Computed values

At the r2SCAN+rVV10 with HSE06 band edges level, an Ag_{i} center in rhombohedral dibismuth triselenide (R-3m, rhombohedral) (dopant-favourable growth limit, μ_Ag − μ_Ag(elemental) = 0 eV) (remark: a lower state may be missing; not checked against measurements) shows a formation energy with Fermi level at valence band top (charge +1) of -0.25 eV and a formation energy with Fermi level in mid gap of 0.16 eV.
At the optB88-vdW//rev-vdW-DF2 level, AlH(CH3)2 adsorbed on Al/Sc-terminated Al3Sc(111) precovered with 5.2 I per nm² (1.16 nm² cell) (remark: the same calculation in rev-vdW-DF2 missed its lab check on clean surfaces; an adsorbed state may be short-lived) shows an adsorption energy (negative if bound) of -1.24 eV.
At the DFT (r2SCAN) level, Rh interstitial in a-Al3O3N (charge q = 0, average of all cells) (remark: a learned potential made the glass) shows a Bader charge of Rh (at the transition state of migration) of -0.26 e, a net spin moment (at the transition state of migration) of 1 μB, a distance from Rh to its nearest atom (at the transition state of migration) of 2.12 Å and a strain energy of the glass (at the transition state of migration) of 1.98 eV.
At the hybrid DFT (HSE06) level, oxygen vacancy (V_O) in the vicinity of the Al2O3/Ge(001) interface (0.6 Å into the amorphous Al2O3 from interface 2, the lower (001) face of Ge against Al2O3, at a site bonded to 1 Al + 2 Ge, Fermi level at the VBM of Ge, against O2 molecules) (remark: one site in one model; not checked against measurements) shows a formation energy (charge 0) of 3.56 eV and a formation energy (charge -1) of 5.08 eV.
At the ωB97M-V/SMD//B3LYP-D4 level, hydrolytic cleavage of the germanium–silicon bond of the SiGe model compound GeH(SiH3)2-SiH3 facilitated by aqueous NH3 (explicit solvation by 3 extra waters, 1 molar etchant, direct channel, not via an adduct) (remark: this method missed its lab check) shows an electronic energy of the reactant complex relative to the separated reactants of -26.7 kJ/mol, an electronic energy of the first transition state relative to the separated reactants (Ge-O forms, Ge-Si breaks and H transfer) of 115.9 kJ/mol, an electronic energy of the intermediate relative to the separated reactants (with the bond broken and a new group on the center) of 96.0 kJ/mol, an electronic energy of the second transition state relative to the separated reactants (H transfer) of 118.4 kJ/mol and an electronic energy of the product complex relative to the separated reactants of -4.5 kJ/mol.
At the transition-state theory on HSE06-D3(BJ)//r2SCAN+rVV10 level, the reaction SiH3(g) + H* → SiH4(g) (abstraction by a radical) at a surface Si atom that is rebonded to a step on H-passivated Si(001)-(2×1) with rebonded SB step edges (4.73 nm² slab cell) (remark: r2SCAN+rVV10 missed its lab check on barriers; a barrierless path may exist; the surface has already gained unpaired spins) shows a log10 of the rate constant of crossing the barrier in s⁻¹ (from the adsorbed state, 400 °C) of 10.8, a log10 of the rate constant of crossing the barrier in s⁻¹ (from the adsorbed state, 600 °C) of 11.8 and a log10 of the rate constant of crossing the barrier in s⁻¹ (from the adsorbed state, 800 °C) of 12.4.
At the DFT (r2SCAN) level, Mg_{Si}-V_{Si} in 4H-carborundum (kk configuration on Si sites, total magnetic moment 0 μ_B for q = 0 and 1 μ_B for q = -1, metastable configuration for q = -1) (remark: the same atoms are lower as another defect; the spin is unsure; may be a broken-symmetry spin state; such energies were too low in their lab check) shows a vertical emission energy if radiative (electron capture at charge 0) of 1.04 eV, a vertical photoionization energy (electron release from charge -1) of 1.70 eV, a vertical emission energy if radiative (hole capture at charge -1) of 0.91 eV and a vertical photoionization energy (hole release from charge 0) of 1.57 eV.
At the hybrid DFT (HSE06) level, Cl on O's site next to Ge on Al's site in alpha-Al2O3 (R-3c) (charge -1, spin 1/2, about C1 symmetry, nucleus: O with 3 Al at 1.78 to 1.88 Å, 2.87 Å from the atom with the most spin) shows a principal ¹⁷O hyperfine value (smallest in size) of -8.68 MHz, a principal ¹⁷O hyperfine value (middle in size) of -8.87 MHz, a principal ¹⁷O hyperfine value (largest in size) of -17.1 MHz and a core-polarization part of the isotropic ¹⁷O hyperfine coupling of 1.95 MHz.
According to DFT (r2SCAN), a Ga atom (bonded to 4 O; 3.89 Å from the defect) at an O vacancy (charge +2; the missing O was bonded to 1 In, 1 Ga and 2 Zn; nearest metals Ga at 2.5 Å, In at 2.6 Å, Zn at 2.6 Å, Zn at 3.4 Å and Ga at 3.5 Å) in amorphous In-Ga-Zn oxide (In:Ga:Zn = 1:2:1) (remark: such values missed their lab check; a learned potential made the glass) has a quadrupole coupling C_Q of ⁷¹Ga of -18.1 MHz and a field-gradient asymmetry η of 0.85.
According to optB86b-vdW on r2SCAN geometries, a Cd_{Ru} center in ruthenium monosilicide (RuSi) (Pm-3m, cubic) (Δμi ≤ 0 and vacancy E_f ≥ 0 as the only bounds on the rich limits, no limits from other compounds) (remark: not checked against measurements; may not be converged with the cell's size) has a solution energy (Ru-rich, Cd from bulk Cd) of 4.01 eV and a solution energy (Si-rich, Cd from bulk Cd) of 3.40 eV.
At the TASK on r2SCAN+rVV10 geometries level, a shorted capacitor of polar (Pca21) HfO2 (001) between W(110) electrodes (8 cation planes thick, bcc W strained to fit the film, abrupt single-domain model, polarization counted from cubic fluorite, with 1/2 N added for each outermost cation at its top interface, at the top electrode) (remark: the same calculation in r2SCAN+rVV10 missed its lab check; includes any change in the interface's bonding) shows a change in the electron barrier on polarization switching (pointing away from the electrode minus toward it) of 0.03 eV.
At the PBEsol ΔSCF on r2SCAN+rVV10 geometries level, a surface W atom (bonded to O and 10 W, and to C of the adsorbate; 1.1 Å below the adsorbate-free surface's top heavy atom; one of 2 alike) beside the adsorbed product of the step InMe3 → InMe2* + Me* on W(110) surface with a 1/2 ML (2×1) oxygen overlayer in threefold sites (adsorption density 0.88 nm⁻²) (remark: its lab check passed, but had no case like this; the product may have lower forms) shows a core-level W 4f7/2 binding energy (from the Fermi level, calibrated to one measured line) of 31.58 eV and a core-level W 4f7/2 binding-energy shift (relative to the substrate's own line) of 0.18 eV.